## Na3Ag2F5 (sodium silver fluoride) (Immm, #71), (010) facet, 9.7 Å film
HSE06@PBE results
ionization potential: 6.6 eV

## InAlGa2S6 (indium aluminum gallium sulfide) (Cm, #8), (010) facet, 5.5 Å film
GGA-PBEsol results
ionization potential: 6.0 eV

## ordered SiAs0.5P0.5, P(As)^{0} defect (site 2 of 3) in a sheet, 36-atom cell
GGA-PBE results
remark: doubtful
ionization potential: 5.7 eV

## Sb2Se2Te (R3m), sheet, 1 layer
HSE06@PBE results
remark: doubtful
ionization potential: 5.6 eV

## rock-salt NaCl, (110) facet, 6.0 Å film
GGA-PBE results
ionization potential: 6.1 eV
experimental value: NaCl (Fm-3m): ionisation energy = 9 eV

## Pb2SnS3 (P21/m), (010) surface, 4.2 Å film
GGA-PBE results
ionization potential: 4.8 eV

## InCu3O2 (indium copper oxide) (P2, #3), (100) facet, 4.6 Å film
GGA-PBEsol results
ionization potential: 4.5 eV

## CsI3 (cesium iodide) (Pnma, #62), (001) facet, 15.1 Å film
GGA-PBE results
ionization potential: 6.0 eV

## BiSbTe3 (P2/m, #10), two-dimensional crystal, 2 layers
PBE0@PBE results
ionization potential: 5.1 eV

## In2GaSb3 (Imm2), (010) surface, 6.8 Å film
r²SCAN results
ionization potential: 4.7 eV

## InBP2 (R3m, #160), (11-20) facet, 3.7 Å film
GGA-PBEsol results
ionization potential: 5.4 eV

## Li2AuAlAs2 (lithium gold aluminum arsenide) (R3m, #160), (11-20) facet, 8.5 Å film
GGA-PBEsol results
ionization potential: 4.1 eV